DFT results

At the r²SCAN level, Zr substituting for Y paired with an O interstitial in bixbyite yttria (charge state -1, at the Y site coordinated by 6 O at 2.25–2.33 Å) (remark: such values missed their lab check) shows an initial-state O 1s binding-energy shift from the perfect crystal (one atom 1.0 Å from the defect's centre) of -0.74 eV, an initial-state O 1s binding-energy shift from the perfect crystal (mean over 2 atoms 2.1 Å from the defect's centre, the lower in value of 2 sorts there) of -0.25 eV, an initial-state O 1s binding-energy shift from the perfect crystal (one atom 2.1 Å from the defect's centre, the higher in value of 2 sorts there) of -0.15 eV, an initial-state O 1s binding-energy shift from the perfect crystal (one atom 2.8 Å from the defect's centre) of 0.01 eV, an initial-state O 1s binding-energy shift from the perfect crystal (one atom 3.0 Å from the defect's centre) of -0.09 eV and an initial-state O 1s binding-energy shift from the perfect crystal (one atom 3.3 Å from the defect's centre) of -0.45 eV. At the r²SCAN level, Sb substituting for Ga in IGZO (InGaZnO4) (P2/m) (0 charge state, Ga and Zn arranged in ordered rows) (remark: such values missed their lab check) shows an initial-state O 1s binding-energy shift from the perfect crystal (one atom 2.0 Å from the defect's centre) of 0.37 eV, an initial-state O 1s binding-energy shift from the perfect crystal (one atom 2.1 Å from the defect's centre, the lower in value of 2 sorts there) of -0.23 eV, an initial-state O 1s binding-energy shift from the perfect crystal (one atom 2.1 Å from the defect's centre, the higher in value of 2 sorts there) of 0.19 eV, an initial-state O 1s binding-energy shift from the perfect crystal (one atom 2.2 Å from the defect's centre) of -0.25 eV, an initial-state O 1s binding-energy shift from the perfect crystal (one atom 2.3 Å from the defect's centre) of 0.25 eV and an initial-state O 1s binding-energy shift from the perfect crystal (one atom 3.6 Å from the defect's centre) of -0.03 eV. At the r²SCAN level, Zr substituting for Si paired with interstitial K in alpha-quartz silicon dioxide (P3_221) (net charge +1 e) (remark: such values missed their lab check) shows an initial-state O 1s binding-energy shift from the perfect crystal (one atom 1.6 Å from the defect's centre) of 0.63 eV, an initial-state O 1s binding-energy shift from the perfect crystal (one atom 1.9 Å from the defect's centre) of 0.54 eV, an initial-state O 1s binding-energy shift from the perfect crystal (one atom 2.4 Å from the defect's centre) of 0.44 eV, an initial-state Si 2p binding-energy shift from the perfect crystal (one atom 2.8 Å from the defect's centre) of 0.79 eV, an initial-state O 1s binding-energy shift from the perfect crystal (one atom 2.9 Å from the defect's centre) of 1.15 eV and an initial-state O 1s binding-energy shift from the perfect crystal (one atom 3.0 Å from the defect's centre) of 1.09 eV. At the r²SCAN level, interstitial Co in alpha-aluminum oxide (R-3c) (net charge -1 e) (remark: such values missed their lab check) shows an initial-state O 1s binding-energy shift from the perfect crystal (one atom 2.9 Å from the defect's centre) of -0.46 eV. At the r²SCAN level, In substituting for Hf paired with Zr substituting for Hf in monoclinic hafnia (P2_1/c) (net charge -1 e) (remark: such values missed their lab check) shows an initial-state O 1s binding-energy shift from the perfect crystal (one atom 0.7 Å from the defect's centre) of -0.37 eV, an initial-state O 1s binding-energy shift from the perfect crystal (one atom 2.4 Å from the defect's centre, the lower in value of 2 sorts there) of -0.45 eV, an initial-state O 1s binding-energy shift from the perfect crystal (one atom 2.4 Å from the defect's centre, the higher in value of 2 sorts there) of -0.17 eV, an initial-state O 1s binding-energy shift from the perfect crystal (one atom 2.5 Å from the defect's centre) of -0.38 eV, an initial-state O 1s binding-energy shift from the perfect crystal (mean over 2 atoms 2.9 Å from the defect's centre) of -0.16 eV and an initial-state O 1s binding-energy shift from the perfect crystal (one atom 3.0 Å from the defect's centre, the lower in value of 2 sorts there) of -0.49 eV. At the r²SCAN level, Al substituting for La paired with interstitial H in A-type lanthana (net charge +1 e) (remark: such values missed their lab check) shows an initial-state O 1s binding-energy shift from the perfect crystal (one atom 1.5 Å from the defect's centre) of 0.26 eV, an initial-state O 1s binding-energy shift from the perfect crystal (one atom 1.6 Å from the defect's centre) of 0.24 eV, an initial-state O 1s binding-energy shift from the perfect crystal (one atom 2.2 Å from the defect's centre) of 1.56 eV, an initial-state O 1s binding-energy shift from the perfect crystal (one atom 2.7 Å from the defect's centre) of 0.22 eV, an initial-state O 1s binding-energy shift from the perfect crystal (one atom 2.8 Å from the defect's centre) of 0.34 eV and an initial-state O 1s binding-energy shift from the perfect crystal (one atom 3.5 Å from the defect's centre) of -0.22 eV. At the r²SCAN level, C substituting for O paired with Mo substituting for In in bixbyite indium(III) oxide (defect charge +3, at the In position coordinated by 6 oxygen atoms at 2.18 Å) (remark: such values missed their lab check) shows an initial-state O 1s binding-energy shift from the perfect crystal (one atom 2.1 Å from the defect's centre) of 3.24 eV, an initial-state O 1s binding-energy shift from the perfect crystal (one atom 2.4 Å from the defect's centre, the lower in value of 2 sorts there) of 1.24 eV, an initial-state O 1s binding-energy shift from the perfect crystal (one atom 2.4 Å from the defect's centre, the higher in value of 2 sorts there) of 1.46 eV, an initial-state O 1s binding-energy shift from the perfect crystal (one atom 2.5 Å from the defect's centre) of 1.28 eV, an initial-state O 1s binding-energy shift from the perfect crystal (one atom 2.6 Å from the defect's centre) of 1.18 eV and an initial-state O 1s binding-energy shift from the perfect crystal (one atom 3.3 Å from the defect's centre, the lower in value of 2 sorts there) of 1.20 eV. According to r²SCAN, La substituting for Zr paired with P substituting for Si in zircon (ZrSiO4) (net charge 0 e) (remark: such values missed their lab check) has an initial-state O 1s binding-energy shift from the perfect crystal (mean over 2 atoms 4.5 Å from the defect's centre) of 0.06 eV and an initial-state Si 2p binding-energy shift from the perfect crystal (one atom 4.6 Å from the defect's centre) of -0.25 eV. According to r²SCAN, Sc substituting for Hf paired with interstitial H in HZO (HfZrO4) (Pc) (polar orthorhombic, layer-by-layer Hf/Zr ordering on (001), defect charge -2) (remark: such values missed their lab check) has an initial-state O 1s binding-energy shift from the perfect crystal (one atom 1.7 Å from the defect's centre) of -0.40 eV, an initial-state O 1s binding-energy shift from the perfect crystal (one atom 1.9 Å from the defect's centre) of -0.46 eV, an initial-state O 1s binding-energy shift from the perfect crystal (one atom 2.2 Å from the defect's centre) of -0.32 eV, an initial-state O 1s binding-energy shift from the perfect crystal (one atom 2.6 Å from the defect's centre) of -0.06 eV, an initial-state O 1s binding-energy shift from the perfect crystal (one atom 2.7 Å from the defect's centre) of -0.43 eV and an initial-state O 1s binding-energy shift from the perfect crystal (one atom 3.1 Å from the defect's centre) of -0.17 eV. At the r²SCAN level, Ca on Zr's site next to a vacancy of O in monoclinic ZrO2 (P21/c) (charge -2, on the O site with 3 Zr at 2.05 to 2.16 Å) (remark: such values missed their lab check) shows an initial-state O 1s binding-energy shift from the perfect crystal (one atom 3.3 Å from the defect's centre) of -0.29 eV, an initial-state O 1s binding-energy shift from the perfect crystal (one atom 3.4 Å from the defect's centre, the lower in value of 2 sorts there) of -0.56 eV, an initial-state O 1s binding-energy shift from the perfect crystal (one atom 3.4 Å from the defect's centre, the higher in value of 2 sorts there) of -0.34 eV, an initial-state O 1s binding-energy shift from the perfect crystal (one atom 3.5 Å from the defect's centre) of -0.22 eV and an initial-state O 1s binding-energy shift from the perfect crystal (mean over 2 atoms 3.6 Å from the defect's centre) of -0.24 eV. According to r²SCAN, Be substituting for Ga paired with C substituting for O in monoclinic gallium(III) oxide (charge state +1, O site with 3 Ga neighbours at 1.84–1.94 Å and Ga site with 4 O neighbours at 1.84–1.87 Å) (remark: such values missed their lab check) has an initial-state O 1s binding-energy shift from the perfect crystal (one atom 1.9 Å from the defect's centre) of 2.17 eV, an initial-state O 1s binding-energy shift from the perfect crystal (mean over 2 atoms 2.3 Å from the defect's centre) of -0.15 eV, an initial-state O 1s binding-energy shift from the perfect crystal (one atom 2.8 Å from the defect's centre) of 0.50 eV, an initial-state O 1s binding-energy shift from the perfect crystal (one atom 2.9 Å from the defect's centre) of 0.63 eV, an initial-state O 1s binding-energy shift from the perfect crystal (one atom 3.0 Å from the defect's centre) of 0.48 eV and an initial-state O 1s binding-energy shift from the perfect crystal (one atom 3.4 Å from the defect's centre) of -0.11 eV. At the r²SCAN level, Ag on Ti's site in tetragonal SrTiO3 (I4/mcm) (charge +1) (remark: such values missed their lab check; metastable, as the same atoms form a lower defect) shows an initial-state O 1s binding-energy shift from the perfect crystal (mean over 6 atoms 2.0 Å from the defect's centre) of 0.68 eV and an initial-state O 1s binding-energy shift from the perfect crystal (mean over 2 atoms 4.5 Å from the defect's centre) of 0.14 eV. According to r²SCAN, Hf substituting for Al paired with a La vacancy in rhombohedral perovskite LAO (net charge -2 e) (remark: such values missed their lab check) has an initial-state O 1s binding-energy shift from the perfect crystal (one atom 4.3 Å from the defect's centre) of -0.30 eV.